Simulation summary

compound, space group, system, method, remark, result
MgO, Fm-3m, "Zn on Mg's site, in the growth that favours it most, with chemical potentials relative to the elements of 0 eV for Zn and -2.66 eV for Mg", r2SCAN with HSE06 band edges, the defect may not keep this charge in a larger cell; not checked against measurements, "formation energy (charge -1, Fermi level at VBM) 7.28 eV"
β-ZrF4(100) slab, -, "ligand transfer F* + AlCl(CH3)2 → Cl* + AlF(CH3)2, which hands Cl to a top Zr atom (originally bonded to 6 F), simulation cell with a 1.54 nm² cross-section parallel to the surface", transition-state theory on ωB97M-V//r2SCAN+rVV10, r2SCAN+rVV10 missed its lab check on barriers; a higher saddle may lie on the way; a lower path may exist; the products lie above the transition state, "log10 of the surface reaction rate constant in s⁻¹ at 150 °C, from the adsorbed state 9.1; log10 of the surface reaction rate constant in s⁻¹ at 250 °C, from the adsorbed state 9.7; log10 of the surface reaction rate constant in s⁻¹ at 350 °C, from the adsorbed state 10.2"
fragmentation of a C6 chain adsorbed on Si-terminated TaSi2(10-12) into surface-bound CCCCC and adsorbed atomic carbon, -, chain-C6: a chain of bare carbon atoms, r2SCAN+rVV10//rev-vdW-DF2, not checked against measurements; the surface itself rearranges, "surface reaction energy ΔE, each adsorbate in its own cell 0.93 eV"
beta-Si3N4, -, "substitutional antimony impurity at the silicon site, charge state +1, free-carrier scattering neglected, defect concentration 1 × 10²⁰ cm⁻³", HSE06 (partly with r2SCAN force constants) + T-matrix and Boltzmann transport, the same calculation in r2SCAN missed its lab check on dopants that give free carriers; the defect's scattering is probably a little low; this method makes the pure crystal's conductivity far too high, average rate of phonon scattering by defects at 2 THz 2.9 ns⁻¹; average rate of phonon scattering by defects at 3 THz 49 ns⁻¹; average rate of phonon scattering by defects at 4 THz 270 ns⁻¹; average rate of phonon scattering by defects at 6 THz 140 ns⁻¹; average rate of phonon scattering by defects at 8 THz 120 ns⁻¹; average rate of phonon scattering by defects at 12 THz 120 ns⁻¹
O vacancy near the amorphous Al2O3/amorphous InGa3Zn2O8 interface, -, "1.1 Å into the amorphous InGa3Zn2O8 from interface 1, total charge 0, reaction: the O vacancy + H2 → 2 H on its cations", HSE, one path at one site in one model; not checked against measurements, initial-state energy relative to the isolated neutral site and gas-phase H2 0.48 eV; E_TS relative to neutral site + H2(g) 1.16 eV; energy of the reaction-path end point relative to the neutral site and H2 at infinite separation -0.50 eV
TiN(100) (clean surface), -, "reaction Et2S → C4H9S* + H* (by C-H scission, with the H going to the surface's N; Et2S = diethyl sulfide), 10 Pa gas pressure, 1.16 nm² cell", transition-state theory on rev-vdW-DF2//r2SCAN+rVV10, "this method missed its lab check on sticking probabilities; the product can fall back, so it assumes a further step that takes 1 s; with estimated vibrations", "log10(net TOF / s⁻¹) at 150 °C, without competing reactions -14.8; log10(net TOF / s⁻¹) at 250 °C, without competing reactions -14.4; log10(net TOF / s⁻¹) at 350 °C, without competing reactions -14.1; log10(net TOF / s⁻¹) at 450 °C, without competing reactions -13.8"
the gas-phase dissociation BiBr2⁺ → BiBr + Br⁺, -, -, ωB97M-V//ωB97X-D3(BJ), not checked against measurements, energy of dissociation at 0 K 5.74 eV
amorphous InGaZnO4 of low density (4.75 g/cm³), -, "In atom (neighbours O at 2.06, 2.12, 2.14 and 2.16 Å; nearest metal Zn at 2.89 Å; 1.74 Å from the defect) with the most spin in its sphere at an O vacancy (charge +1; the missing O was bonded to 1 In, 1 Ga and 1 Zn; nearest metals In at 1.7 Å, Zn at 1.9 Å, Ga at 2.7 Å, Zn at 2.9 Å and Zn at 3.6 Å)", r²SCAN, not checked against measurements; a learned potential made the glass; this method's Ga and In couplings were 30 to 70% too small in two measured radicals; the isotropic part lacks core polarization; this form is never the stable one in HSE06, ¹¹⁵In isotropic hyperfine coupling constant 2117 MHz; ¹¹⁵In hyperfine coupling tensor principal component (smallest in magnitude) 2038 MHz; principal value of A(¹¹⁵In) with the second-largest magnitude 2046 MHz; largest-magnitude principal value of the ¹¹⁵In hyperfine tensor 2269 MHz
bcc Mo symmetric tilt Σ9 (221)/[1-10] GB with Re solute, -, area per solute atom of 0.89 nm², RPBE, only its sign in r2SCAN was checked against measurements, "free-surface minus interface segregation energy per solute atom (Rice-Wang, negative = embrittling), with the most stable site on either fracture surface 0.30 eV"
isolated TiO2(112) slab of 6 cation layers cleaved from bulk anatase (I41/amd), -, with 1 × (3 O → 2 N) substitution on each surface per 29 Å² cell, r2SCAN+rVV10, not checked against measurements, "E_surf (mean of both faces, relative to the crystal and free NH3 and H2O at 0 K) 3.97 J/m²; ΔE per 3 O → 2 N substitution (vs. bare film, NH3 in, H2O out, negative if favorable) 5.075 eV; absolute vacuum-level difference between the two surfaces 0.00 eV; change in ionization potential relative to the bare film (from the bulk VBM, averaged over both surfaces) -1.07 eV"
amorphous oxide of In and Ga in the atomic ratio 1:1, -, "O atom (neighbours Ga at 1.82 Å (which has 4 O), In at 2.10 Å (3 O), In at 2.13 Å (5 O); 2.24 Å from the defect) at an O vacancy holding one H (charge -1; as H on metal; the missing O was bonded to 2 In and 1 Ga; nearest metals Ga at 1.7 Å, In at 2.3 Å, In at 2.4 Å, Ga at 3.1 Å and In at 3.2 Å)", r²SCAN, "such values missed their lab check; a learned potential made the glass; metals trap two of the electrons, and in HSE06 such forms are almost never as stable as charge +1", ¹⁷O NMR quadrupolar coupling parameter C_Q 4.67 MHz; asymmetry η_Q of the quadrupole coupling tensor 0.27
SiH3 on amorphous HfO2 with 6.7 OH/nm², -, "molecular adsorption, coverage 0.84 nm⁻²", r2SCAN+rVV10, "one small patch, and a learned potential made the glass", "total Bader charge summed over the adsorbate atoms, net of nuclear charge 0.83 e; shift in the local vacuum level above the surface upon adsorption -0.04 eV; adsorbate magnetic moment, Hirshfeld spin analysis, magnitude 0.01 μ_B"